First-principles data

| Formula | Symmetry | Case | Method | Remark | Result |
|---|---|---|---|---|---|
| surface reaction H2O_ads → OH_ads + H_ads on CoSi2(110), Co/Si termination | - | - | RPBE//rev-vdW-DF2 | - | activation energy (Ea) relative to the adsorbed reactant state 0.75 eV; ETS relative to the gas-phase reactant 0.55 eV |
| B33 ZrPt | - | structure optimized with r2SCAN, axes chosen so that b > c > a | DFT-PBEsol | the lattice has imaginary phonons at 295 K in one or more functionals | average Fermi velocity 5.33 ×10⁵ m/s |
| ScNiSi3 | #65 | after r2SCAN structural relaxation, unit cell with c < a < b | LAK | - | specific Sharvin conductance, (001) plane 0.466 ×10¹⁵ S/m²; specific Sharvin conductance, (100) plane 0.486 ×10¹⁵ S/m²; specific Sharvin conductance, (010) plane 0.224 ×10¹⁵ S/m²; specific Sharvin conductance, (110) plane 0.478 ×10¹⁵ S/m²; specific Sharvin conductance, (101) plane 0.443 ×10¹⁵ S/m²; specific Sharvin conductance, (011) plane 0.459 ×10¹⁵ S/m² |
| single Si atom adsorbed on Cu(111) | - | - | DFT-PBEsol | the same calculation in r2SCAN+rVV10 missed its lab check on barriers | ΔE_hop, easy direction 0.060 eV |
| dried amorphous SiO2, with strained, exposed Si and 1.4 free OH per nm² | - | C atom (in CHO2; bonded to H and 2 O) of reacted HCOOH (split into CHO2 (on Si) and H (on O)), coverage 0.69 per nm² | HSE06 ΔSCF on r2SCAN+rVV10 geometries | not checked against measurements; one small patch, and a learned potential made the glass; the surface is metastable, as it has a lower form; other products may be lower; less sure, as electrons probably drifted into a level that the hole pulls down | EB(C 1s) − EB(C 1s of gaseous HCOOH, site bonded to H and 2 O) -0.12 eV |
| an O vacancy with added F near the interface of amorphous Al2O3 on amorphous InGaZn4O7 | - | 5.2 Å into the amorphous Al2O3 from interface 1 | HISS | one site in one model; a nearby site is lower; a lower state of another sort isn't counted; includes a wider rearrangement of the stack; a lower structure may be missing; not checked against measurements | E_bind of F (isolated-atom reference, positive = stable against loss of the atom), EF at the amorphous InGaZn4O7 VBM 2.02 eV; E_bind of F (isolated-atom reference, positive = stable against loss of the atom), EF at mid-gap of amorphous InGaZn4O7 3.72 eV; Eb(F) at EF = EC of a-InGaZn4O7 (vs. free F atom, Eb > 0 means bound) 5.41 eV |
| gaseous FeI2(CO)3 | - | name: tricarbonyldiiodoiron | ωB97M-V without VV10//ωB97X-D3(BJ) | not checked against measurements; a ground state's spin is unsure | rotationally averaged electronic polarisability in the static limit 21.9 Å³ |
| normal Si–Si bond in the vicinity of the Si0.5Ge0.5(001)/SiO2 interface (Si0.5Ge0.5 at the in-plane lattice constant of Si) | - | 1.6 Å into the Si0.5Ge0.5 from interface 1, total charge 0, reaction: Si-Si + H2 → Si-H + H-Si | r2SCAN+rVV10 + transition-state theory with a kT/h prefactor | one path at one site in one model; the reactants have a lower arrangement; not checked against measurements | lg(kf/s⁻¹), ZPE-corrected, at 125 °C -5.6; lg(kf/s⁻¹), ZPE-corrected, at 400 °C 2.2 |
| gaseous C6F5 | - | name: pentafluorophenyl radical | ωB97X-D3(BJ) | - | minimum C-C bond length 1.368 angstrom; bond length r_max(C–C) 1.392 angstrom; bond length between C and F 1.332 angstrom |
| InGaZnO4 | #10 | Ga–O complex (Ga_Zn–O_i), Ga and Zn ordered in rows, charge 0, spin 1/2, about C1 symmetry, nucleus: In with 6 O at 2.15 to 2.23 Å, 3.49 Å from the atom with the most spin | PBEsol on HSE06 geometries | this charge is never the stable one | indium-115 quadrupole coupling constant eQV_zz/h 142 MHz; net unpaired spin inside the atomic Voronoi polyhedron 0.000 electrons |
| P at the Σ3 (111)[1-10] symmetric tilt grain boundary (coherent twin) in fcc Ir | - | substituting for Ir, 3.12 solute atoms per nm² | LAK + Landauer transport | the same calculation in r2SCAN missed its lab check on pure metals' clean boundaries; may not be converged | solute-induced increase in specific grain boundary resistance 0.314 fΩ m²; resistance-area product 0.414 fΩ m²; average probability of electron reflection 43.4 %; specific Landauer conductance (per unit area) 1.049 ×10¹⁵ S/m² |
| W | #229 | relaxed [100] tensile loading at a fixed hydrostatic pressure of −2 GPa, stress and strain measured from equilibrium at that pressure | RPBE | not checked against measurements | ideal strength in tension (first peak of the true stress vs. strain curve) 27.1 GPa; engineering strain corresponding to the ideal tensile strength 15 % |